Relaxed structures from a DFT study of P substituting for Al at the coincidence interface of Al3Sc(111) with N-terminated wurtzite AlN(000-1)

They can include metastable forms and reference structures, such as a clean host or a free molecule. Learned potentials proposed many of the starting structures, and made any amorphous part.

A periodic cell (Al132N52PSc27), relaxed in r2SCAN with the first 42 atoms held:
212
Lattice="11.5584 0 0 -5.7792 10.0099 0 0.4357 -1.8215 26.6868" pbc="T T T"
Al 9.463 2.091 21.524
N 1.896 -0.734 21.646
N 5.02 0.044 21.645
N 8.093 0.797 21.587
N -0.288 1.554 21.588
N 5.932 3.157 21.632
N -2.54 3.924 21.591
N 0.586 4.606 21.641
N 3.678 5.422 21.628
N -1.651 6.96 21.646
N 4.521 8.515 21.634
N 2.839 2.342 21.706
N 6.767 6.238 21.708
N 1.432 7.695 21.701
Al 0.093 -0.245 22.242
Al 3.24 0.523 22.241
Al 6.345 1.363 22.238
Al 4.173 3.673 22.249
Al -1.172 5.153 22.244
Al 1.919 5.875 22.246
Al 4.947 6.727 22.242
Al -3.413 7.491 22.241
Al -0.34 8.261 22.237
Al 8.54 -0.987 22.253
Al 1.031 2.829 22.266
Al 7.252 4.425 22.26
Al 2.216 -0.417 24.783
Al 5.123 -0.433 24.786
Al 5.075 4.538 24.823
Al 2.209 4.629 24.821
Al -2.12 7.066 24.789
Al 3.72 7.064 24.816
Al 8.05 -0.421 24.884
Al 10.939 -0.405 24.853
Al 6.552 2.018 24.858
Al 0.74 2.106 24.886
Sc 3.612 2.074 24.883
Al 7.989 4.525 24.888
Al -0.712 4.599 24.859
Sc 6.587 7.032 24.88
Sc 0.801 7.121 24.885
Sc 9.444 2.069 24.973
Al 3.237 2.2 0.542
Al 1.775 4.734 0.547
Al 4.677 4.699 0.528
Al 0.331 7.223 0.525
Al 6.11 7.197 0.547
Al -3.987 9.727 0.545
Al -1.113 9.716 0.543
Al 1.814 9.716 0.544
Al 4.694 9.725 0.53
Sc 0.368 2.232 0.593
Sc 6.131 2.177 0.582
Al 9.035 2.202 0.582
Al -1.105 4.733 0.586
Al 7.55 4.698 0.583
Sc -2.58 7.224 0.588
Sc 3.235 7.216 0.585
Sc 3.232 0.53 2.932
Al 6.13 0.523 2.924
Sc 9.023 0.523 2.93
Al 1.79 3.036 2.938
Al 4.684 3.024 2.931
Sc 0.35 5.542 2.93
Al 3.233 5.538 2.932
Sc 6.116 5.532 2.929
Al -4.001 8.039 2.938
Al -1.108 8.037 2.928
Al 1.794 8.038 2.928
Al 4.68 8.038 2.946
Al 0.349 0.535 2.956
Al -1.091 3.031 2.971
Al 7.577 3.026 2.954
Al -2.547 5.53 2.957
Al 7.59 1.333 5.312
Al 10.467 1.348 5.348
Al 1.79 1.368 5.34
Al 4.693 1.359 5.298
Al 0.359 3.837 5.343
Sc 3.244 3.869 5.277
Al 6.132 3.859 5.311
Al -1.086 6.34 5.311
Al 1.785 6.349 5.31
Al 4.68 6.363 5.31
Al 7.551 6.354 5.31
Al -2.536 8.845 5.291
Sc 0.35 8.853 5.276
Al 3.237 8.86 5.32
Sc 6.127 8.872 5.338
Sc 9.017 3.844 5.363
Al 4.636 -0.344 7.64
Al 3.311 2.167 7.642
Al 7.515 -0.373 7.692
Al 1.887 -0.301 7.692
Al 10.384 -0.327 7.708
Sc 6.195 2.149 7.674
Al 1.829 4.615 7.705
Al -1.074 4.651 7.723
Al 4.708 4.663 7.663
Al 7.563 4.678 7.718
Sc -2.589 7.132 7.651
Al 0.317 7.146 7.663
Sc 3.204 7.149 7.689
Al 6.102 7.222 7.699
Sc 0.379 2.136 7.827
Al 9.047 2.152 7.761
Al 4.759 2.878 9.921
Al -1.268 8.037 9.889
Al 5.879 0.325 10.02
P 1.37 0.628 9.995
Al 1.669 7.945 10.036
Al -4.055 8.229 10.012
Sc 8.783 0.509 10.123
Al 2.131 2.938 10.113
Sc 0.409 5.381 10.118
Al -2.545 5.483 10.094
Al 3.327 5.511 10.055
Sc 6.168 5.618 10.092
Al 4.59 8.095 10.063
Al -1.133 3.013 10.194
Al 7.553 3.054 10.154
Sc 3.315 0.614 11.905
Sc -0.065 -0.194 12.061
Al 6.385 1.536 12.326
Sc 3.898 3.863 12.302
Al -3.219 7.305 12.322
Sc -0.02 8.377 12.288
Al 9.31 2.215 12.448
Al 0.766 2.916 12.38
Al 7.419 4.466 12.434
Al 1.955 6.182 12.437
Al 4.788 6.658 12.43
Al 2.942 8.852 12.428
Al -1.291 5.039 12.455
N 3.231 0.574 14.14
N -3.428 7.474 14.245
N 0.117 -0.202 14.251
N 6.366 1.353 14.282
N 0.977 2.906 14.312
N 8.574 -0.969 14.375
N 9.437 2.094 14.365
N 4.104 3.656 14.363
N 7.23 4.428 14.354
N -1.208 5.186 14.379
N 1.892 5.96 14.38
N 5.016 6.726 14.363
N -0.311 8.283 14.352
Al 1.906 -0.707 14.741
Al 4.987 0.08 14.794
Al -0.331 1.575 14.832
Al 2.771 2.338 14.793
Al 5.887 3.147 14.842
Al 6.786 6.226 14.843
Al -1.645 6.997 14.842
Al 4.589 8.53 14.843
Al 8.12 0.813 14.874
Al -2.55 3.898 14.877
Al 0.57 4.688 14.876
Al 3.672 5.457 14.889
Al 1.463 7.756 14.884
N 1.913 -0.723 16.684
N 4.997 0.069 16.715
N 2.781 2.34 16.711
N 5.901 3.135 16.748
N 6.796 6.225 16.746
N -1.663 6.989 16.749
N 8.119 0.824 16.8
N -0.33 1.585 16.771
N -2.545 3.891 16.804
N 0.572 4.666 16.775
N 3.677 5.443 16.786
N 1.45 7.748 16.777
N 4.572 8.52 16.755
Al 8.57 -0.996 17.287
Al 0.139 -0.227 17.259
Al 3.224 0.56 17.273
Al 6.321 1.343 17.28
Al 9.459 2.098 17.328
Al 1.028 2.869 17.276
Al 4.112 3.631 17.27
Al 7.219 4.431 17.283
Al -1.201 5.198 17.282
Al 1.898 5.954 17.309
Al 5.018 6.726 17.295
Al -3.434 7.501 17.283
Al -0.329 8.278 17.274
N 8.55 -1.015 19.19
N 0.139 -0.243 19.167
N 3.227 0.555 19.188
N 6.313 1.336 19.178
N 1.054 2.859 19.182
N 4.124 3.63 19.185
N 7.215 4.446 19.187
N -1.19 5.201 19.183
N 1.896 5.94 19.21
N 5.01 6.722 19.201
N -3.434 7.49 19.196
N -0.324 8.268 19.192
N 9.462 2.095 19.329
Al 1.908 -0.735 19.743
Al 4.999 0.044 19.74
Al 8.043 0.744 19.678
Al -0.215 1.545 19.68
Al 5.901 3.144 19.736
Al -2.567 3.999 19.681
Al 0.58 4.646 19.742
Al 3.679 5.428 19.73
Al -1.651 6.987 19.738
Al 4.554 8.509 19.737
Al 2.823 2.35 19.767
Al 6.773 6.234 19.769
Al 1.438 7.715 19.763

A periodic cell (Al132N52PSc27), relaxed in r2SCAN with the first 42 atoms held:
212
Lattice="11.5584 0 0 -5.7792 10.0099 0 0.4357 -1.8215 26.6868" pbc="T T T"
Al 9.463 2.091 21.524
N 1.896 -0.734 21.646
N 5.02 0.044 21.645
N 8.093 0.797 21.587
N -0.288 1.554 21.588
N 5.932 3.157 21.632
N -2.54 3.924 21.591
N 0.586 4.606 21.641
N 3.678 5.422 21.628
N -1.651 6.96 21.646
N 4.521 8.515 21.634
N 2.839 2.342 21.706
N 6.767 6.238 21.708
N 1.432 7.695 21.701
Al 0.093 -0.245 22.242
Al 3.24 0.523 22.241
Al 6.345 1.363 22.238
Al 4.173 3.673 22.249
Al -1.172 5.153 22.244
Al 1.919 5.875 22.246
Al 4.947 6.727 22.242
Al -3.413 7.491 22.241
Al -0.34 8.261 22.237
Al 8.54 -0.987 22.253
Al 1.031 2.829 22.266
Al 7.252 4.425 22.26
Al 2.216 -0.417 24.783
Al 5.123 -0.433 24.786
Al 5.075 4.538 24.823
Al 2.209 4.629 24.821
Al -2.12 7.066 24.789
Al 3.72 7.064 24.816
Al 8.05 -0.421 24.884
Al 10.939 -0.405 24.853
Al 6.552 2.018 24.858
Al 0.74 2.106 24.886
Sc 3.612 2.074 24.883
Al 7.989 4.525 24.888
Al -0.712 4.599 24.859
Sc 6.587 7.032 24.88
Sc 0.801 7.121 24.885
Sc 9.444 2.069 24.973
Al 3.247 2.217 0.539
Al 4.685 4.714 0.523
Al 1.784 4.75 0.543
Al 0.338 7.239 0.525
Al 6.119 7.21 0.543
Al -3.978 9.74 0.541
Al -1.104 9.732 0.54
Al 1.823 9.732 0.542
Al 4.702 9.739 0.525
Sc 0.377 2.249 0.582
Sc 6.141 2.192 0.583
Al 9.042 2.217 0.578
Al -1.098 4.75 0.58
Al 7.558 4.715 0.58
Sc -2.57 7.24 0.587
Sc 3.243 7.232 0.582
Al 0.368 0.563 2.931
Sc 3.251 0.557 2.923
Al 6.145 0.553 2.928
Sc 9.039 0.552 2.925
Al -1.08 3.066 2.948
Al 1.808 3.068 2.923
Al 4.695 3.055 2.926
Sc 0.363 5.575 2.92
Al 3.249 5.567 2.926
Sc 6.129 5.559 2.925
Al -3.978 8.065 2.93
Al -1.09 8.067 2.934
Al 1.81 8.067 2.932
Al 4.697 8.061 2.932
Al 7.588 3.056 2.95
Al -2.535 5.566 2.955
Al 1.813 1.396 5.3
Al 4.711 1.403 5.291
Al 7.605 1.378 5.31
Al 10.481 1.388 5.311
Al 0.374 3.912 5.303
Sc 3.257 3.904 5.278
Al 6.145 3.903 5.312
Sc 9.038 3.895 5.342
Al -1.073 6.401 5.313
Al 1.829 6.402 5.294
Al 4.714 6.397 5.311
Al 7.592 6.401 5.321
Al -2.519 8.886 5.302
Sc 0.371 8.901 5.297
Al 3.264 8.899 5.308
Sc 6.151 8.897 5.291
Al 4.667 -0.251 7.642
Al 0.411 7.212 7.627
Al 7.583 -0.302 7.683
Al 1.854 -0.231 7.673
Al 10.505 -0.246 7.666
Al 3.282 2.194 7.662
Sc 6.193 2.19 7.676
Al 9.046 2.231 7.718
Sc 0.37 2.283 7.668
Al -1.071 4.734 7.709
Al 1.856 4.717 7.687
Al 4.731 4.709 7.674
Al 7.586 4.741 7.709
Sc -2.502 7.225 7.726
Sc 3.285 7.227 7.695
Al 6.176 7.275 7.694
P -1.021 8.113 9.732
Al 0.533 0.675 9.925
Al 4.74 2.873 9.93
Al 6.006 0.342 9.979
Al 2.049 3.01 10.023
Al 3.346 5.524 10.048
Al 4.74 8.171 10.033
Sc 8.968 0.559 10.079
Al 7.594 3.056 10.136
Al -2.548 5.512 10.121
Sc 0.387 5.537 10.061
Sc 6.211 5.676 10.11
Al 1.851 8.018 10.058
Al -3.944 8.322 10.063
Al -1.06 3.063 10.155
Sc 3.195 0.645 12.003
Sc -0.213 8.214 12.154
Sc 0.095 -0.557 12.313
Al 6.3 1.572 12.312
Al 0.803 2.681 12.349
Sc 3.834 3.842 12.303
Al 9.336 2.219 12.43
Al 7.417 4.433 12.445
Al -1.284 5.052 12.439
Al 1.933 6.203 12.405
Al 4.753 6.657 12.423
Al -3.271 7.245 12.368
Al 2.986 8.882 12.434
N 3.213 0.547 14.163
N 6.347 1.338 14.255
N 0.962 2.856 14.293
N 1.878 5.94 14.348
N -3.465 7.449 14.297
N -0.33 8.255 14.292
N 8.548 -0.981 14.375
N 0.114 -0.241 14.384
N 9.434 2.074 14.354
N 4.084 3.64 14.364
N 7.218 4.405 14.365
N -1.209 5.155 14.367
N 4.989 6.697 14.37
Al 1.918 -0.744 14.819
Al 4.991 0.041 14.768
Al 2.758 2.321 14.802
Al 5.868 3.129 14.838
Al -1.655 6.973 14.822
Al 8.103 0.803 14.861
Al -0.351 1.554 14.866
Al -2.556 3.877 14.872
Al 0.563 4.653 14.853
Al 3.648 5.436 14.893
Al 6.759 6.196 14.861
Al 1.429 7.743 14.854
Al 4.543 8.489 14.884
N 1.916 -0.742 16.73
N 4.994 0.047 16.699
N 2.772 2.322 16.716
N 5.887 3.116 16.745
N -1.667 6.969 16.738
N 8.107 0.814 16.791
N -0.343 1.577 16.793
N -2.553 3.876 16.8
N 0.569 4.644 16.758
N 3.66 5.426 16.788
N 6.777 6.205 16.762
N 1.432 7.73 16.758
N 4.548 8.495 16.781
Al 8.545 -1.01 17.288
Al 0.126 -0.244 17.262
Al 3.229 0.546 17.284
Al 6.311 1.326 17.276
Al 9.445 2.087 17.335
Al 1.021 2.856 17.285
Al 4.102 3.616 17.273
Al 7.21 4.411 17.283
Al -1.204 5.18 17.274
Al 1.883 5.94 17.304
Al 5.002 6.704 17.31
Al -3.437 7.473 17.291
Al -0.339 8.259 17.272
N 8.537 -1.022 19.19
N 0.132 -0.253 19.17
N 3.228 0.548 19.194
N 6.307 1.326 19.176
N 1.051 2.852 19.186
N 4.12 3.622 19.186
N 7.21 4.434 19.187
N -1.193 5.191 19.178
N 1.888 5.933 19.206
N 5.002 6.71 19.21
N -3.436 7.474 19.201
N -0.33 8.259 19.19
N 9.455 2.088 19.331
Al 1.904 -0.745 19.741
Al 4.997 0.036 19.744
Al 8.037 0.737 19.682
Al -0.22 1.536 19.68
Al 5.897 3.135 19.737
Al -2.571 3.993 19.681
Al 0.576 4.639 19.745
Al 3.671 5.42 19.732
Al -1.653 6.976 19.74
Al 4.546 8.501 19.736
Al 2.821 2.343 19.771
Al 6.768 6.223 19.771
Al 1.431 7.708 19.766

A slab (Al132N52PSc27, net moment 6.4 μB), relaxed in r2SCAN with the first 42 atoms held:
212
Lattice="11.5584 0 0 -5.7792 10.0099 0 0 0 37.7" pbc="T T F"
N 8.093 0.797 13.529
N -0.288 1.554 13.53
Al 9.463 2.091 13.466
N 9.018 3.924 13.533
N 5.02 0.044 13.587
N 2.839 2.342 13.647
N 5.932 3.157 13.574
N 0.586 4.606 13.583
N 3.678 5.422 13.57
N 6.767 6.238 13.65
N -1.651 6.96 13.588
N 1.432 7.695 13.643
N 4.521 8.515 13.576
N -3.883 9.276 13.588
Al 3.24 0.523 14.183
Al 6.345 1.363 14.18
Al 1.031 2.829 14.208
Al 4.173 3.673 14.19
Al 7.252 4.425 14.202
Al -1.172 5.153 14.186
Al 1.919 5.875 14.188
Al 4.947 6.727 14.184
Al -3.413 7.491 14.183
Al -0.34 8.261 14.179
Al 2.761 9.023 14.195
Al 5.872 9.765 14.184
Al -2.12 7.066 16.731
Al -3.563 9.593 16.725
Al -0.656 9.577 16.728
Al 6.552 2.018 16.8
Al 0.74 2.106 16.828
Sc 3.612 2.074 16.824
Al 5.075 4.538 16.765
Al 7.989 4.525 16.83
Al -0.712 4.599 16.801
Al 2.209 4.629 16.763
Sc 6.587 7.032 16.822
Sc 0.801 7.121 16.827
Al 3.72 7.064 16.758
Al 2.271 9.589 16.826
Al 5.16 9.605 16.795
Sc 9.444 2.069 16.915
N 3.24 0.551 6.542
N 4.124 3.631 6.534
N 1.892 5.927 6.54
N 5.008 6.716 6.501
N -3.433 7.481 6.542
N -0.328 8.248 6.52
N 6.351 1.312 6.553
N 0.997 2.846 6.591
N 7.237 4.399 6.554
N -1.214 5.17 6.566
N 2.786 9.017 6.56
N 5.895 9.795 6.617
Al 5.07 0.016 6.836
N 9.461 2.09 6.815
Al 0.518 4.604 6.85
Al -1.601 6.952 6.843
Al 4.616 8.488 6.845
Al 8.087 0.833 6.874
Al -0.296 1.562 6.86
Al 2.733 2.362 6.864
Al 5.918 3.054 6.858
Al 9.06 3.909 6.876
Al 3.721 5.473 6.853
Al 6.728 6.217 6.852
Al 1.393 7.744 6.859
Al -3.929 9.295 6.878
N 4.981 0.037 8.81
Al 9.452 2.083 8.834
N 2.843 2.329 8.799
N 5.895 3.166 8.798
N 0.59 4.684 8.816
N 3.657 5.402 8.8
N 6.806 6.215 8.793
N -1.682 6.985 8.815
N 1.465 7.715 8.797
N 4.523 8.494 8.817
N -3.842 9.263 8.815
N 8.104 0.757 8.889
N 8.976 3.917 8.889
N -0.308 1.581 8.968
Al 6.318 1.326 9.183
Al 1.042 2.875 9.185
Al -1.202 5.192 9.195
Al 5 6.709 9.203
Al -0.334 8.254 9.205
Al 5.893 9.766 9.171
Al 3.244 0.541 9.296
Al 4.126 3.63 9.288
Al 7.218 4.434 9.29
Al 1.899 5.936 9.291
Al -3.424 7.479 9.295
Al 2.779 8.988 9.296
N 6.309 1.343 11.149
N 3.227 0.55 11.218
N 1.07 2.87 11.162
N 4.128 3.632 11.204
N 7.208 4.443 11.202
N -1.182 5.19 11.159
N 1.904 5.94 11.21
N 5.007 6.704 11.17
N -3.436 7.475 11.219
N -0.318 8.253 11.18
N 2.762 8.981 11.21
N 5.908 9.738 11.151
Al 8.073 0.78 11.544
Al -0.274 1.557 11.457
N 9.448 2.096 11.456
Al 5.014 0.04 11.64
Al 9.009 3.948 11.551
Al 0.578 4.636 11.643
Al -1.644 6.965 11.643
Al 4.556 8.501 11.639
Al 2.809 2.349 11.678
Al 5.908 3.131 11.656
Al 3.682 5.429 11.652
Al 6.768 6.224 11.681
Al 1.435 7.714 11.678
Al -3.891 9.273 11.657
Al 0.766 5.407 19.149
Sc 0.805 0.429 19.223
Al 3.676 0.388 19.166
Sc 6.568 0.367 19.221
Al 9.471 0.384 19.203
Al -0.662 2.932 19.205
Al 2.207 2.934 19.17
Al 5.119 2.894 19.151
Al 7.975 2.896 19.206
Sc -2.148 5.419 19.225
Sc 3.67 5.409 19.223
Al 6.543 5.382 19.172
Al -3.548 7.925 19.167
Al -0.683 7.912 19.165
Al 2.255 7.909 19.169
Al 5.122 7.923 19.15
Sc 0.781 3.752 21.549
Sc -2.108 8.743 21.54
Al -0.655 1.239 21.569
Al 2.225 1.241 21.558
Al 5.114 1.231 21.55
Al 8.004 1.232 21.57
Al -2.115 3.747 21.574
Al 3.667 3.744 21.557
Sc 6.549 3.735 21.558
Al -3.56 6.241 21.561
Al -0.672 6.245 21.554
Al 2.232 6.242 21.554
Al 5.114 6.237 21.561
Al -4.993 8.749 21.558
Al 0.784 8.741 21.553
Sc 3.679 8.739 21.551
Al 0.779 2.071 23.921
Sc 3.67 2.08 23.917
Al 6.564 2.082 23.935
Sc 9.454 2.074 23.942
Al -0.664 4.571 23.934
Al 2.231 4.578 23.919
Al 5.119 4.571 23.933
Al 8.006 4.572 23.936
Al -2.107 7.071 23.914
Sc 0.789 7.073 23.907
Al 3.675 7.075 23.924
Sc 6.556 7.07 23.931
Al -3.553 9.582 23.909
Al -0.658 9.583 23.899
Al 2.234 9.581 23.928
Al 5.119 9.581 23.924
Al 3.67 0.41 26.241
Al -0.649 7.912 26.233
Sc 0.78 0.395 26.278
Sc 6.555 0.411 26.269
Al 9.451 0.422 26.33
Al -0.685 2.894 26.33
Al 2.218 2.901 26.294
Al 5.112 2.913 26.306
Al 8.002 2.903 26.341
Sc -2.109 5.402 26.297
Al 0.784 5.412 26.285
Sc 3.672 5.407 26.296
Al 6.563 5.391 26.315
Al -3.557 7.902 26.276
Al 2.227 7.911 26.284
Al 5.115 7.909 26.297
Sc -2.071 8.766 28.538
Al 5.165 1.245 28.619
Sc 0.769 3.739 28.623
Al -0.627 6.291 28.607
Sc 3.672 8.726 28.647
Al 0.81 8.807 28.594
Al 2.219 1.218 28.66
Al 3.654 3.761 28.725
Al -3.499 6.222 28.7
Al 2.241 6.237 28.698
Al 5.089 6.213 28.698
Al -4.963 8.744 28.666
Al -0.685 1.222 28.825
Al 8.037 1.276 28.776
Sc 6.533 3.754 28.751
Al -2.104 3.711 28.851
P -0.962 9.408 30.907
Al 0.932 1.942 31.029
Sc 3.824 1.915 30.976
Al -0.557 4.831 30.954
Al 3.689 7.015 31.048
Sc 6.581 6.97 31
Al -2.106 7.126 31.029
Sc 0.764 7.336 30.956
Al 5.272 9.538 30.989
Al 2.195 4.56 31.138
Al 4.899 4.627 31.133
Al -3.563 9.491 31.112

A slab (Al132N52PSc27, net moment 6.4 μB), relaxed in r2SCAN with the first 42 atoms held:
212
Lattice="11.5584 0 0 -5.7792 10.0099 0 0 0 37.7" pbc="T T F"
N 8.093 0.797 13.529
N -0.288 1.554 13.53
Al 9.463 2.091 13.466
N 9.018 3.924 13.533
N 5.02 0.044 13.587
N 2.839 2.342 13.647
N 5.932 3.157 13.574
N 0.586 4.606 13.583
N 3.678 5.422 13.57
N 6.767 6.238 13.65
N -1.651 6.96 13.588
N 1.432 7.695 13.643
N 4.521 8.515 13.576
N -3.883 9.276 13.588
Al 3.24 0.523 14.183
Al 6.345 1.363 14.18
Al 1.031 2.829 14.208
Al 4.173 3.673 14.19
Al 7.252 4.425 14.202
Al -1.172 5.153 14.186
Al 1.919 5.875 14.188
Al 4.947 6.727 14.184
Al -3.413 7.491 14.183
Al -0.34 8.261 14.179
Al 2.761 9.023 14.195
Al 5.872 9.765 14.184
Al -2.12 7.066 16.731
Al -3.563 9.593 16.725
Al -0.656 9.577 16.728
Al 6.552 2.018 16.8
Al 0.74 2.106 16.828
Sc 3.612 2.074 16.824
Al 5.075 4.538 16.765
Al 7.989 4.525 16.83
Al -0.712 4.599 16.801
Al 2.209 4.629 16.763
Sc 6.587 7.032 16.822
Sc 0.801 7.121 16.827
Al 3.72 7.064 16.758
Al 2.271 9.589 16.826
Al 5.16 9.605 16.795
Sc 9.444 2.069 16.915
N 3.24 0.551 6.542
N 4.124 3.631 6.534
N 1.892 5.927 6.54
N 5.008 6.716 6.5
N -3.433 7.481 6.542
N -0.328 8.249 6.519
N 6.351 1.312 6.552
N 0.997 2.846 6.592
N 7.237 4.399 6.554
N -1.214 5.171 6.565
N 2.786 9.017 6.56
N 5.895 9.795 6.618
Al 5.069 0.016 6.835
N 9.461 2.089 6.813
Al 0.518 4.604 6.85
Al -1.601 6.952 6.842
Al 4.615 8.488 6.845
Al 8.087 0.833 6.873
Al -0.296 1.562 6.859
Al 2.733 2.363 6.864
Al 5.917 3.053 6.857
Al 9.06 3.909 6.875
Al 3.721 5.473 6.853
Al 6.728 6.217 6.851
Al 1.393 7.745 6.859
Al -3.928 9.295 6.878
N 4.982 0.037 8.81
Al 9.452 2.083 8.831
N 2.843 2.329 8.798
N 5.895 3.166 8.797
N 0.59 4.685 8.816
N 3.656 5.402 8.799
N 6.806 6.215 8.793
N -1.682 6.985 8.814
N 1.465 7.715 8.797
N 4.523 8.493 8.816
N -3.842 9.263 8.815
N 8.103 0.757 8.888
N 8.976 3.917 8.888
N -0.308 1.581 8.967
Al 6.319 1.326 9.184
Al 1.042 2.875 9.184
Al -1.202 5.192 9.196
Al 5 6.709 9.204
Al -0.334 8.254 9.205
Al 5.893 9.766 9.171
Al 3.244 0.541 9.295
Al 4.125 3.63 9.287
Al 7.218 4.434 9.29
Al 1.899 5.936 9.292
Al -3.424 7.479 9.296
Al 2.778 8.988 9.295
N 6.309 1.343 11.149
N 3.227 0.55 11.217
N 1.07 2.87 11.161
N 4.128 3.632 11.203
N 7.208 4.443 11.202
N -1.182 5.19 11.159
N 1.904 5.94 11.21
N 5.007 6.704 11.169
N -3.436 7.474 11.219
N -0.318 8.253 11.18
N 2.762 8.982 11.209
N 5.908 9.738 11.15
Al 8.073 0.78 11.544
Al -0.274 1.557 11.456
N 9.448 2.096 11.456
Al 5.014 0.041 11.64
Al 9.009 3.948 11.551
Al 0.578 4.635 11.643
Al -1.644 6.965 11.643
Al 4.556 8.501 11.638
Al 2.809 2.349 11.678
Al 5.908 3.131 11.657
Al 3.682 5.429 11.652
Al 6.768 6.224 11.681
Al 1.436 7.714 11.678
Al -3.892 9.273 11.656
Al 5.12 7.924 19.15
Sc 0.805 0.429 19.222
Al 3.676 0.389 19.169
Sc 6.567 0.367 19.219
Al 9.47 0.385 19.204
Al -0.663 2.931 19.207
Al 2.207 2.933 19.171
Al 5.119 2.894 19.151
Al 7.976 2.896 19.206
Sc -2.148 5.418 19.224
Al 0.765 5.409 19.152
Sc 3.669 5.41 19.225
Al 6.544 5.381 19.171
Al -3.547 7.925 19.17
Al -0.683 7.912 19.168
Al 2.254 7.91 19.171
Al -0.655 1.24 21.57
Al 2.225 1.242 21.557
Al 5.115 1.231 21.551
Al 8.006 1.233 21.567
Al -2.115 3.746 21.572
Al 3.667 3.743 21.554
Sc 6.547 3.734 21.555
Sc 0.783 3.753 21.554
Al -3.558 6.24 21.562
Al -0.671 6.244 21.555
Al 2.232 6.243 21.558
Al 5.118 6.24 21.559
Sc -2.107 8.745 21.55
Al 0.785 8.741 21.554
Sc 3.677 8.739 21.554
Al -4.993 8.75 21.558
Al 0.777 2.071 23.924
Sc 3.669 2.073 23.914
Al 6.565 2.079 23.93
Sc 9.454 2.073 23.95
Al -0.666 4.569 23.93
Al 2.225 4.574 23.922
Al 5.115 4.577 23.914
Al 8.004 4.57 23.926
Al -2.108 7.072 23.915
Sc 0.784 7.076 23.918
Al 3.679 7.075 23.915
Sc 6.565 7.076 23.932
Al -3.56 9.581 23.91
Al -0.659 9.583 23.913
Al 2.231 9.586 23.925
Al 5.118 9.583 23.923
Sc 0.776 0.4 26.286
Al 3.667 0.396 26.262
Sc 6.567 0.415 26.255
Al 9.456 0.417 26.339
Al -0.68 2.897 26.339
Al 2.221 2.889 26.29
Al 5.128 2.928 26.272
Sc -2.104 5.401 26.276
Al 0.781 5.409 26.288
Sc 3.677 5.411 26.281
Al 6.57 5.386 26.294
Al -3.541 7.91 26.299
Al -0.663 7.913 26.263
Al 2.248 7.92 26.272
Al 5.121 7.926 26.29
Al 7.997 2.912 26.35
Al 5.022 1.319 28.503
Al 0.806 8.657 28.511
Sc 0.789 3.739 28.647
Al 3.637 3.788 28.616
Al -3.532 6.213 28.641
Al -0.665 6.244 28.636
Al 2.226 6.242 28.645
Al 5.098 6.255 28.586
Al 2.206 1.211 28.707
Al 8.09 1.314 28.728
Al -4.959 8.74 28.669
Sc 3.683 8.732 28.68
Sc -2.038 8.77 28.665
Al -0.67 1.224 28.834
Al -2.109 3.73 28.799
Sc 6.5 3.768 28.797
Al 6.282 0.264 30.569
Sc 3.87 2.161 30.933
P 4.856 4.694 30.856
Sc 6.523 6.84 30.947
Sc 0.774 7.199 30.942
Al -0.563 4.66 31.004
Al -2.191 6.848 30.964
Al 3.643 6.915 31.002
Al 5.322 9.493 31
Al 0.947 2.024 31.091
Al -3.58 9.514 31.08
Al 2.189 4.61 31.171
